## quartz (SiO2) (P3_221, No. 154), P-H pair (P_Si–H_i), spin-polarized, total moment 1 μB at charge state +1 and 0 μB at charge state 0, not the lowest-energy structure but a metastable one at charge state +1
DFT-HSE06 results
remark: one charge is never the lowest (negative U)
transition level above valence band (+1/0): 2.52 eV
transition level below conduction band (+1/0): 5.30 eV

## m-HfO2, Si-vacancy pair (Si_Hf–v_O), 3-fold Hf-coordinated O site, mean distance 2.08 Å, total magnetic moment 1 μB for q = +1 and 0 μB for q = 0, metastable configuration for q = 0
DD-r²SCAN results
remark: one charge is never the lowest (negative U)
transition level above valence band (+1/0): 5.12 eV
transition level below conduction band (+1/0): 1.46 eV